[DFT (r2SCAN)] amorphous-phase Ga2O3, Ga atom (bonded to 5 O; to 4 O without the defect; 3.92 Å from the defect) at interstitial H (charge -1; as H on metal; nearest metals Ga at 1.6 Å, Ga at 1.9 Å, Ga at 2.8 Å, Ga at 2.9 Å and Ga at 2.9 Å) (remark: not checked against measurements; a learned potential made the glass; usually not the lowest form at this charge; without the cell's charged background, about 0.2 eV higher per unit of positive charge; with the core hole its sign may differ): initial-state chemical shift of the Ga 1s binding energy from its mean in the defect-free film = -0.34 eV, initial-state chemical shift of the Ga 1s XPS binding energy from the same atom's defect-free value = -0.59 eV
[DFT (r2SCAN)] amorphous In-Ga-Zn-O (In:Ga:Zn = 1:3:2), Ga atom (bonded to 4 O; 3.69 Å from the defect) at interstitial H (charge -1; as H on metal; nearest metals Zn at 1.6 Å, In at 2.1 Å, Ga at 2.4 Å, Ga at 3.1 Å and Ga at 3.2 Å) (remark: not checked against measurements; a learned potential made the glass; usually not the lowest form at this charge; includes a lasting rearrangement of the glass; without the cell's charged background, about 0.2 eV higher per unit of positive charge; with the core hole its sign may differ): initial-state chemical shift of the Ga 1s binding energy from its mean in the defect-free film = 0.10 eV, initial-state chemical shift of the Ga 1s XPS binding energy from the same atom's defect-free value = -0.60 eV
[DFT (r2SCAN)] low-density non-crystalline InGaZnO4 (mass density 5.24 g/cm³), Ga atom (bonded to 4 O; 3.66 Å from the defect) at an O vacancy (charge 0; the missing O was bonded to 2 In and 2 Zn; nearest metals In at 1.5 Å, Zn at 2.3 Å, In at 2.3 Å, Zn at 3.3 Å and Ga at 3.4 Å) (remark: not checked against measurements; a learned potential made the glass; with the core hole its sign may differ): initial-state chemical shift of the Ga 1s binding energy from its mean in the defect-free film = 0.16 eV, initial-state chemical shift of the Ga 1s XPS binding energy from the same atom's defect-free value = 0.19 eV
[DFT (r2SCAN)] amorphous In-Ga-Zn oxide (In:Ga:Zn = 1:2:1), Ga atom (bonded to 4 O; 3.03 Å from the defect) at an O vacancy holding two H (charge +2; as one H on metal and a hydroxyl; the missing O was bonded to 1 In, 2 Ga and 1 Zn; nearest metals Zn at 1.8 Å, In at 2.0 Å, Ga at 2.4 Å, Ga at 2.8 Å and Ga at 3.2 Å) (remark: not checked against measurements; a learned potential made the glass; includes a lasting rearrangement of the glass; without the cell's charged background, about 0.2 eV higher per unit of positive charge; with the core hole its sign may differ): initial-state chemical shift of the Ga 1s binding energy from its mean in the defect-free film = -0.12 eV, initial-state chemical shift of the Ga 1s XPS binding energy from the same atom's defect-free value = 0.07 eV
[DFT (r2SCAN)] amorphous In-Ga-Zn oxide (In:Ga:Zn = 2:2:1), Ga atom (with a share of the trapped electrons; neighbours O at 1.87, 1.89 and 1.90 Å; nearest metal In at 2.57 Å; 3.64 Å from the defect) at interstitial H (charge -1; as a hydroxyl; nearest metals Ga at 2.3 Å, In at 2.7 Å, Ga at 2.9 Å, In at 2.9 Å and Ga at 2.9 Å) (remark: not checked against measurements; a learned potential made the glass; metals trap two of the electrons, and in HSE06 such forms are almost never as stable as charge +1; without the cell's charged background, about 0.2 eV higher per unit of positive charge; with the core hole its sign may differ): initial-state chemical shift of the Ga 1s binding energy from its mean in the defect-free film = -0.16 eV, initial-state chemical shift of the Ga 1s XPS binding energy from the same atom's defect-free value = -0.45 eV
[DFT (r2SCAN)] amorphous In-Ga-Zn-O (In:Ga:Zn = 1:4:1), Ga atom (bonded to 4 O; 2.77 Å from the defect) at interstitial H (charge +1; as a hydroxyl; nearest metals Ga at 2.4 Å, Ga at 2.6 Å, In at 2.6 Å, Ga at 2.8 Å and Ga at 2.9 Å) (remark: not checked against measurements; a learned potential made the glass; includes a lasting rearrangement of the glass; without the cell's charged background, about 0.2 eV higher per unit of positive charge; with the core hole its sign may differ): initial-state chemical shift of the Ga 1s binding energy from its mean in the defect-free film = 0.66 eV, initial-state chemical shift of the Ga 1s XPS binding energy from the same atom's defect-free value = 0.15 eV
[DFT (r2SCAN)] amorphous In-Ga-Zn oxide (In:Ga:Zn = 5:1:3), Ga atom (bonded to 4 O; 3.35 Å from the defect) at an O vacancy holding one H (charge +1; as H on metal; the missing O was bonded to 1 Ga and 2 Zn; nearest metals Ga at 1.9 Å, Zn at 2.0 Å, Zn at 2.3 Å, In at 3.0 Å and Ga at 3.4 Å) (remark: not checked against measurements; a learned potential made the glass; without the cell's charged background, about 0.2 eV higher per unit of positive charge; with the core hole its sign may differ): initial-state chemical shift of the Ga 1s binding energy from its mean in the defect-free film = -0.14 eV, initial-state chemical shift of the Ga 1s XPS binding energy from the same atom's defect-free value = 0.05 eV
[DFT (r2SCAN)] amorphous In-Ga-Zn-O (In:Ga:Zn = 4:2:3), Ga atom (bonded to 4 O; 3.83 Å from the defect) at interstitial H (charge +1; as a hydroxyl; nearest metals Zn at 2.5 Å, Zn at 2.5 Å, In at 2.5 Å, Ga at 2.8 Å and Ga at 2.8 Å) (remark: not checked against measurements; a learned potential made the glass; without the cell's charged background, about 0.2 eV higher per unit of positive charge; with the core hole its sign may differ): initial-state chemical shift of the Ga 1s binding energy from its mean in the defect-free film = 0.08 eV, initial-state chemical shift of the Ga 1s XPS binding energy from the same atom's defect-free value = 0.02 eV
[DFT (r2SCAN)] In-Ga-O in the amorphous phase (In:Ga at. ratio 3:1), Ga atom (bonded to 4 O; 3.44 Å from the defect) at interstitial H (charge +1; as a hydroxyl; nearest metals In at 2.4 Å, Ga at 2.6 Å, In at 2.7 Å, In at 2.9 Å and Ga at 3.2 Å) (remark: not checked against measurements; a learned potential made the glass; without the cell's charged background, about 0.2 eV higher per unit of positive charge; with the core hole its sign may differ): initial-state chemical shift of the Ga 1s binding energy from its mean in the defect-free film = -0.04 eV, initial-state chemical shift of the Ga 1s XPS binding energy from the same atom's defect-free value = 0.06 eV
[DFT (r2SCAN)] amorphous In-Ga-Zn-O (In:Ga:Zn = 3:1:2), Ga atom (with a share of the trapped electrons; neighbours O at 1.86, 1.88 and 1.97 Å; nearest metal In at 2.59 Å; 2.98 Å from the defect) at an O vacancy holding one H (charge -1; as H on metal; the missing O was bonded to 2 In and 1 Ga; nearest metals In at 2.0 Å, In at 2.3 Å, Ga at 2.4 Å, Ga at 3.0 Å and Zn at 3.5 Å) (remark: not checked against measurements; a learned potential made the glass; metals trap two of the electrons, and in HSE06 such forms are almost never as stable as charge +1; without the cell's charged background, about 0.2 eV higher per unit of positive charge; with the core hole its sign may differ): initial-state chemical shift of the Ga 1s binding energy from its mean in the defect-free film = 0.17 eV, initial-state chemical shift of the Ga 1s XPS binding energy from the same atom's defect-free value = -0.14 eV
[DFT (r2SCAN)] Ga-Zn-O in the amorphous phase (Ga:Zn at. ratio 2:1), Ga atom (bonded to 4 O; 2.36 Å from the defect) at interstitial H (charge +1; as a hydroxyl; nearest metals Zn at 2.3 Å, Ga at 2.4 Å, Zn at 2.6 Å, Zn at 2.8 Å and Ga at 3.1 Å) (remark: not checked against measurements; a learned potential made the glass; without the cell's charged background, about 0.2 eV higher per unit of positive charge; with the core hole its sign may differ): initial-state chemical shift of the Ga 1s binding energy from its mean in the defect-free film = 0.08 eV, initial-state chemical shift of the Ga 1s XPS binding energy from the same atom's defect-free value = 0.25 eV
[DFT (r2SCAN)] amorphous In-Ga-Zn oxide (In:Ga:Zn = 1:3:6), Ga atom (bonded to 4 O; 3.82 Å from the defect) at an O vacancy holding one H (charge -1; as H on metal; the missing O was bonded to 1 In and 2 Zn; nearest metals Zn at 1.8 Å, In at 2.1 Å, Zn at 2.8 Å, Zn at 2.8 Å and Zn at 3.0 Å) (remark: not checked against measurements; a learned potential made the glass; it may ionize in a larger cell; metals trap two of the electrons, and in HSE06 such forms are almost never as stable as charge +1; without the cell's charged background, about 0.2 eV higher per unit of positive charge; with the core hole its sign may differ): initial-state chemical shift of the Ga 1s binding energy from its mean in the defect-free film = 0.14 eV, initial-state chemical shift of the Ga 1s XPS binding energy from the same atom's defect-free value = 0.00 eV
[DFT (r2SCAN)] amorphous In-Ga-Zn-O (In:Ga:Zn = 2:1:2), Ga atom (bonded to 5 O and 1 H; to 5 O without the defect; 1.78 Å from the defect) at interstitial H (charge -1; as H on metal; nearest metals Zn at 1.6 Å, Ga at 1.8 Å, In at 3.0 Å, Zn at 3.5 Å and In at 3.5 Å) (remark: not checked against measurements; a learned potential made the glass; usually not the lowest form at this charge; includes a lasting rearrangement of the glass; without the cell's charged background, about 0.2 eV higher per unit of positive charge; with the core hole its sign may differ): initial-state chemical shift of the Ga 1s binding energy from its mean in the defect-free film = 0.21 eV, initial-state chemical shift of the Ga 1s XPS binding energy from the same atom's defect-free value = 0.35 eV
[DFT (r2SCAN)] amorphous In-Ga-Zn-O (In:Ga:Zn = 1:1:2), Ga atom (bonded to 4 O; 2.64 Å from the defect) at an O vacancy holding one H (charge +1; as H on metal; the missing O was bonded to 1 Ga and 2 Zn; nearest metals Zn at 1.7 Å, Zn at 1.8 Å, Ga at 2.6 Å, Zn at 3.1 Å and Ga at 3.2 Å) (remark: not checked against measurements; a learned potential made the glass; without the cell's charged background, about 0.2 eV higher per unit of positive charge; with the core hole its sign may differ): initial-state chemical shift of the Ga 1s binding energy from its mean in the defect-free film = 0.25 eV, initial-state chemical shift of the Ga 1s XPS binding energy from the same atom's defect-free value = 0.52 eV
[DFT (r2SCAN)] In-Ga-O in the amorphous phase (In:Ga at. ratio 1:2), Ga atom (with a share of the trapped electrons; neighbours O at 1.89, 1.92 and 1.94 Å; nearest metal Ga at 2.72 Å; 1.59 Å from the defect) at an O vacancy (charge 0; the missing O was bonded to 1 In and 2 Ga; nearest metals Ga at 1.6 Å, Ga at 1.7 Å, In at 2.2 Å, In at 3.3 Å and Ga at 3.5 Å) (remark: not checked against measurements; a learned potential made the glass; with the core hole its sign may differ): initial-state chemical shift of the Ga 1s binding energy from its mean in the defect-free film = -0.13 eV, initial-state chemical shift of the Ga 1s XPS binding energy from the same atom's defect-free value = 0.01 eV
[DFT (r2SCAN)] Ga-Zn-O in the amorphous phase (Ga:Zn at. ratio 1:1), Ga atom (bonded to 4 O; 3.57 Å from the defect) at an O vacancy holding one H (charge +1; as H on metal; the missing O was bonded to 2 Ga and 2 Zn; nearest metals Zn at 1.8 Å, Zn at 2.0 Å, Ga at 2.5 Å, Zn at 3.0 Å and Ga at 3.0 Å) (remark: not checked against measurements; a learned potential made the glass; without the cell's charged background, about 0.2 eV higher per unit of positive charge; with the core hole its sign may differ): initial-state chemical shift of the Ga 1s binding energy from its mean in the defect-free film = -0.01 eV, initial-state chemical shift of the Ga 1s XPS binding energy from the same atom's defect-free value = -0.10 eV
[DFT (r2SCAN)] Ga-Zn-O in the amorphous phase (Ga:Zn at. ratio 1:5), Ga atom (bonded to 4 O; 3.59 Å from the defect) at an O vacancy holding one H (charge -1; as H on metal; the missing O was bonded to 1 Ga and 3 Zn; nearest metals Zn at 1.4 Å, Zn at 1.9 Å, Zn at 2.0 Å, Ga at 2.3 Å and Zn at 3.3 Å) (remark: not checked against measurements; a learned potential made the glass; it may ionize in a larger cell; metals trap two of the electrons, and in HSE06 such forms are almost never as stable as charge +1; without the cell's charged background, about 0.2 eV higher per unit of positive charge; with the core hole its sign may differ): initial-state chemical shift of the Ga 1s binding energy from its mean in the defect-free film = -0.52 eV, initial-state chemical shift of the Ga 1s XPS binding energy from the same atom's defect-free value = 0.01 eV
[DFT (r2SCAN)] In-Ga-O in the amorphous phase (In:Ga at. ratio 1:1), Ga atom (bonded to 4 O; 3.57 Å from the defect) at an O vacancy (charge 0; the missing O was bonded to 2 In and 1 Ga; nearest metals In at 1.6 Å, In at 1.8 Å, Ga at 2.2 Å, Ga at 3.6 Å and Ga at 3.7 Å) (remark: not checked against measurements; a learned potential made the glass; with the core hole its sign may differ): initial-state chemical shift of the Ga 1s binding energy from its mean in the defect-free film = 0.37 eV, initial-state chemical shift of the Ga 1s XPS binding energy from the same atom's defect-free value = 0.17 eV
[DFT (r2SCAN)] Ga-Zn-O in the amorphous phase (Ga:Zn at. ratio 5:1), Ga atom (bonded to 5 O; 3.89 Å from the defect) at an O vacancy holding one H (charge -1; as H on metal; the missing O was bonded to 2 Ga and 2 Zn; nearest metals Ga at 1.4 Å, Ga at 1.7 Å, Ga at 2.1 Å, Ga at 3.0 Å and Ga at 3.6 Å) (remark: not checked against measurements; a learned potential made the glass; metals trap two of the electrons, and in HSE06 such forms are almost never as stable as charge +1; without the cell's charged background, about 0.2 eV higher per unit of positive charge; with the core hole its sign may differ): initial-state chemical shift of the Ga 1s binding energy from its mean in the defect-free film = -0.01 eV, initial-state chemical shift of the Ga 1s XPS binding energy from the same atom's defect-free value = 0.24 eV
[DFT (r2SCAN)] In-Ga-O in the amorphous phase (In:Ga at. ratio 2:1), Ga atom (bonded to 4 O; 2.69 Å from the defect) at interstitial H (charge -1; as H on metal; nearest metals In at 1.9 Å, In at 2.0 Å, In at 2.4 Å, Ga at 2.7 Å and Ga at 3.2 Å) (remark: not checked against measurements; a learned potential made the glass; usually not the lowest form at this charge; without the cell's charged background, about 0.2 eV higher per unit of positive charge; with the core hole its sign may differ): initial-state chemical shift of the Ga 1s binding energy from its mean in the defect-free film = 0.01 eV, initial-state chemical shift of the Ga 1s XPS binding energy from the same atom's defect-free value = 0.03 eV
[DFT (r2SCAN)] amorphous In-Ga-Zn-O (In:Ga:Zn = 2:1:1), Ga atom (bonded to 4 O; 2.75 Å from the defect) at an O vacancy (charge +2; the missing O was bonded to 1 In and 2 Ga; nearest metals In at 2.1 Å, Ga at 2.6 Å, Ga at 2.7 Å, Zn at 3.2 Å and In at 3.3 Å) (remark: not checked against measurements; a learned potential made the glass; without the cell's charged background, about 0.2 eV higher per unit of positive charge; with the core hole its sign may differ): initial-state chemical shift of the Ga 1s binding energy from its mean in the defect-free film = 0.28 eV, initial-state chemical shift of the Ga 1s XPS binding energy from the same atom's defect-free value = 0.22 eV
[DFT (r2SCAN)] amorphous In-Ga-Zn oxide (In:Ga:Zn = 1:1:4), Ga atom (bonded to 4 O; 2.67 Å from the defect) at interstitial H (charge +1; as a hydroxyl; nearest metals Zn at 2.5 Å, In at 2.6 Å, Ga at 2.7 Å, In at 2.8 Å and Zn at 2.9 Å) (remark: not checked against measurements; a learned potential made the glass; without the cell's charged background, about 0.2 eV higher per unit of positive charge; with the core hole its sign may differ): initial-state chemical shift of the Ga 1s binding energy from its mean in the defect-free film = 0.04 eV, initial-state chemical shift of the Ga 1s XPS binding energy from the same atom's defect-free value = 0.09 eV